Computed values

LuH3 (P-3c1), Ca substituting for Lu, 1 in 6; BEEF-vdW; substitution energy: 1.69 eV
ordered ZnSnP0.5As1.5 (C2), S atom occupying a P lattice site (SP), substituted fraction x = 1/4; PET-MAD-S 1.6+D3(BJ) (machine-learned potential); substitution energy: -0.40 eV
Ga2AlPAs2 (C2), Ge atom occupying a Ga lattice site (GeGa) (next to 3 As and 1 P), substituted fraction x = 1/12; DFT (LDA) (remark: doubtful: it includes the strain energy of another functional's geometry); substitution energy: 1.38 eV
D022 NbAl3, Be atom occupying an Al lattice site (BeAl) (site 2 of 2), substituted fraction x = 1/27; DFT-PBEsol; substitution energy: 0.78 eV
MgLa3Al2 (P4/mmm), Ga atom occupying an Al lattice site (GaAl), substituted fraction x = 1/8; OFR2 (remark: doubtful: it includes the strain energy of another functional's geometry); substitution energy: -0.38 eV
ordered InP0.125As0.375Sb0.5 (Pmm2), Si atom occupying an In lattice site (SiIn) (site 8 of 8), substituted fraction x = 1/16; DFT-PBEsol (remark: doubtful); substitution energy: 0.96 eV
MoSi5C6 (P3m1), Ga substituting for Si (site 4 of 5), 1 in 20; DFT-HSE06; substitution energy: 2.09 eV
delafossite CuAlO2 (R-3m), H substituting for O, 1 in 14; DFT-PBEsol; substitution energy: 5.88 eV
Ca2RhAl3 (R-3m), Ta atom occupying a Ca lattice site (TaCa), substituted fraction x = 1/8; PET-OMat-S (machine-learned potential); substitution energy: 1.01 eV
In3GaSe4 (Cm), Pb substituting for In (site 3 of 3), 1 in 12; HSE06+D3(BJ) (remark: doubtful: it includes the strain energy of another functional's geometry); substitution energy: 1.60 eV
zincblende InP, Re atom occupying an In lattice site (ReIn), substituted fraction x = 1/16; MS1; substitution energy: 2.75 eV
cubic inverse perovskite Ba3SnN, In atom occupying a Sn lattice site (InSn), substituted fraction x = 1/8; DFT-r2SCAN; substitution energy: 0.80 eV
TiRuGe (Pnma), Si atom occupying a Ge lattice site (SiGe), substituted fraction x = 1/8; PET-OMat-S (machine-learned potential); substitution energy: -0.73 eV
Sr2SbBr (R-3m), Te substituting for Sb, 1 in 7; OFR2 (remark: doubtful: it includes the strain energy of another functional's geometry); substitution energy: -0.81 eV
Au7Zn (Fm-3m), Ag atom occupying a Zn lattice site (AgZn), substituted fraction x = 1/4; DFT-PBEsol; substitution energy: 0.36 eV
KInH (R-3m), Na substituting for K, 1 in 8; PET-MAD-S 1.6 (machine-learned potential); substitution energy: 0.38 eV
NbPtSi (Pnma), Ta atom occupying a Nb lattice site (TaNb), substituted fraction x = 1/8; DFT-r2SCAN; substitution energy: 0.32 eV
Zr6Bi2As (P31m), Y atom occupying a Zr lattice site (YZr) (11-fold site), substituted fraction x = 1/18; MACE-MPA-0 (machine-learned potential); substitution energy: -0.27 eV
V2Ir3Zn (P4/mmm), Au atom occupying a Zn lattice site (Au_Zn), substituted fraction x = 1/4; PET-OMAD-S (machine-learned potential); substitution energy: 1.04 eV
Mg2CuGa8 (Cmmm), In atom occupying a Ga lattice site (InGa) (site 1 of 3), substituted fraction x = 1/24; PET-OMAD-S (machine-learned potential); substitution energy: 0.12 eV
CdSe (Fm-3m), Lu atom occupying a Cd lattice site (LuCd), substituted fraction x = 1/16; DFT-HSE06 (remark: doubtful: it includes the strain energy of another functional's geometry); substitution energy: -3.55 eV
ZrGeO4 (C2/c), Si atom occupying a Ge lattice site (SiGe), substituted fraction x = 1/4; DFT-r2SCAN; substitution energy: -3.22 eV
Y3Sc2In2N7 (Imm2), Cd substituting for In (site 2 of 2), 1 in 4; r²SCAN+SOC (remark: doubtful: it includes the strain energy of another functional's geometry); substitution energy: 1.95 eV
BaMg2AgZn (I4mm), Au atom occupying an Ag lattice site (AuAg), substituted fraction x = 1/9; MACE-MPA-0 (machine-learned potential); substitution energy: -0.97 eV